[PBE] molybdenum mononitride in #194, oxygen-for-nitrogen substitution (ON), doped with 6.25% oxygen: lattice parameter a = 2.862 Å, unit-cell parameter c = 11.44 Å, average distance from the dopant site to its 6 nearest neighbors = 2.240 Å, volume change per atom = 0.405 %
[LDA] ZrSeTe in #164: computed bandgap energy = 0.00 eV
[PBEsol] Rb3BrI2 in P4/mmm, (110) surface, 6.0 Å film: EA = 1.71 eV
[rev-vdW-DF2] α-titanium trichloride: formation enthalpy = -1.79 eV/atom; vs expt.: formation enthalpy -172.5 kcal/mol (BiI3 type, 298 K)
[PBE] NbWO₄ in #65: atomic volume = 11.7 Å3/atom
[WC] cubic gallium nitride, (110) surface, 11.3 Å thick film: EA = 4.42 eV; vs expt.: GaN (P63mc): electron affinity 4.11 eV
[HSE06@PBE] beryllium chloride in #164, atomically thin sheet, 1L: computed Eg (direct) = 7.731 eV
[WC] BaNi₂P₂ in #139: DOS near EF (about ±0.2 eV) = 0.732 states/eV per atom